crystal, space group, functional, remark, formation enthalpy [eV/atom]
rhombohedral ZnRu₄Mn₃, No. 166, r2SCAN, doubtful, -0.10
rhombohedral Sn₃In₂Cu₃, No. 166, WC, -, 0.25
gittinsite (ZrCaSi₂O₇), -, HSE06, -, -3.26
orthorhombic Ca₂CdSbBi, No. 36, LDA, doubtful: it includes the strain energy of another functional's geometry, -0.79
rhombohedral ZrTi₅MoN₇, No. 160, r²SCAN-L, doubtful: it includes the strain energy of another functional's geometry, -1.62
orthorhombic SnSi₆C₇, No. 44, PBEsol, -, -0.08
CsMg4PAs2, P4/mmm, LDA, -, -0.69
monoclinic Sn₂MoHfSe₈, No. 12, rev-vdW-DF2, -, -0.55
cubic Ni₇V, No. 225, r2SCAN, doubtful, -0.05
monoclinic Sn₂AgNi₃Sb, No. 8, PBEsol, -, -0.15
cubic RhCoMnHf, No. 216, PBEsol, -, -0.38
monoclinic InAlGa₂Mn₂, No. 8, r2SCAN, doubtful, -0.08
Pt7Sn, Fm-3m, PBEsol, -, -0.19
monoclinic YS₂, No. 12, HSE06, -, -1.97
rhombohedral GaHfS₂, No. 166, MACE-MPA-0 (machine-learned potential), -, -1.02
rhombohedral Pb₃Mg₂SSe₄, No. 160, PET-OMat-S (machine-learned potential), -, -0.72